Computed values

compound, case, functional, remark, log10 of the rate constant from the adsorbed state in s⁻¹ at 250 °C
amorphous Si₃N₄ surface with 4.3 NH₂ nm⁻² and 4.3 NH nm⁻², "reaction RuCpEt(CO)2 → RuC9H10O2* (in which the surface's Si-N bond parts; RuCpEt(CO)2 = dicarbonyl(cyclopentadienyl)(ethyl)ruthenium) at a full inhibitor layer of acetylacetone (enol) (bound by Hacac + NH2* → C5H7O2* + NH3; 3.4 per nm²), less one molecule per cell,, A = 1.16 nm², P = 10 Pa", transition-state theory on ωB97M-V//r2SCAN+rVV10, not checked against measurements; its edge-sharing tetrahedra may be unusually reactive; one patch of a glass that a learned potential made; the slab has a lower form; with estimated vibrations, -10.0